{"compound": "Ta2Nb2V7Ge", "space_group": "P-3m1", "method": "r2SCAN", "shear modulus [GPa]": 66, "Young's modulus [GPa]": 179}